Calculations on Mn5CuGe2 (space group Amm2, No. 38) ([010] axis strained uniaxially by -1%) with HSE06 yield an average DOS within approximately ±0.2 eV of the Fermi level of 0.386 states/eV per atom, an electron spin polarization in an energy window around EF of -45.91 % and a max. atomic spin moment ms of 4.084 μ_B. Calculations on SnPt2STe4Se (space group Cm, No. 8) (+1.5% [001]/[010] shear strain) with LDA yield an average DOS within approximately ±0.2 eV of the Fermi level of 0.210 states/eV per atom. Calculations on VRh3 (space group Pm-3m, No. 221) (-0.8% (001) biaxial strain) with r2SCAN+rVV10 (remark: doubtful: the average over energy may be far from the value at the Fermi level itself, and can even change the other way) yield an average DOS within approximately ±0.2 eV of the Fermi level of 0.544 states/eV per atom. Calculations on In2CdTe2 (space group P21/m, No. 11) with LDA yield an average DOS within approximately ±0.2 eV of the Fermi level of 0.361 states/eV per atom. Calculations on A15 Nb3Si (+2.4% (111) biaxial strain) with LDA yield an average DOS within approximately ±0.2 eV of the Fermi level of 1.278 states/eV per atom, an energy difference ΔE with respect to the unstrained lattice of 15.70 meV per atom and a mean in-plane stress σ∥ (positive = tensile) of 6.259 GPa. Calculations on MnOs4Co2Pd (space group I4/mmm) with HSEsol (remark: doubtful: it relaxed to a cell whose proportions differ from the given one's by over 8%) yield an average DOS within approximately ±0.2 eV of the Fermi level of 0.549 states/eV per atom, an electron spin polarization in an energy window around EF of 17.28 % and a max. atomic spin moment ms of 3.744 μ_B. With r2SCAN, we obtain for Pr2O2Se (space group P-3m1, No. 164) (cell parameters taken from Pr2O2S) (remark: doubtful: the cell isn't fully relaxed) an average DOS within approximately ±0.2 eV of the Fermi level of 0.801 states/eV per atom, an electron spin polarization in an energy window around EF of 100 % and a max. atomic spin moment ms of 1.844 μ_B. With HSEsol, we obtain for CuAl8 (space group I4/mmm) an average DOS within approximately ±0.2 eV of the Fermi level of 0.283 states/eV per atom. Calculations on Nb2Co (space group I4/mcm, No. 140) with SG4 yield an average DOS within approximately ±0.2 eV of the Fermi level of 0.884 states/eV per atom. Calculations on V5Ru3 (space group P4/mmm, No. 123) (+0.75% (001) biaxial strain) with rev-vdW-DF2 yield an average DOS within approximately ±0.2 eV of the Fermi level of 1.117 states/eV per atom. Calculations on InSe (space group P63/mmc, No. 194) (initialized in the wurtzite phase) with HSE06+D3(BJ) yield an average DOS within approximately ±0.2 eV of the Fermi level of 0.413 states/eV per atom and a Fermi velocity averaged over the Fermi surface of 7.329 10⁵ m/s. Calculations on TiAgGe2 (space group P4/nmm, No. 129) with HSE06 yield an average DOS within approximately ±0.2 eV of the Fermi level of 0.442 states/eV per atom, a Voigt–Reuss–Hill shear modulus of 59.77 GPa, a Young's modulus (Voigt–Reuss–Hill average) of 153.2 GPa, a second-order elastic constant C11 of 187.6 GPa, a second-order elastic constant C12 of 115.1 GPa and a second-order elastic constant C13 of 73.19 GPa. Calculations on TiSTe (space group P3m1, No. 156) (+2.4% (0001) biaxial strain) with r2SCAN yield an average DOS within approximately ±0.2 eV of the Fermi level of 0.381 states/eV per atom. With PBEsol, we obtain for Pd2B (space group Pnnm, No. 58) ([010] axis strained uniaxially by -1.6%) an average DOS within approximately ±0.2 eV of the Fermi level of 0.271 states/eV per atom, an energy difference ΔE with respect to the unstrained lattice of 0.882 meV per atom and a tension-positive uniaxial stress of -1.240 GPa. With r2SCAN, we obtain for Mg2Pt2Si3 (space group C2/m, No. 12) (cell parameters taken from Mg2Ni2Si3) an average DOS within approximately ±0.2 eV of the Fermi level of 0.234 states/eV per atom. Calculations on In2Se (space group P63/mmc, No. 194) with BEEF-vdW yield an average DOS within approximately ±0.2 eV of the Fermi level of 0.327 states/eV per atom.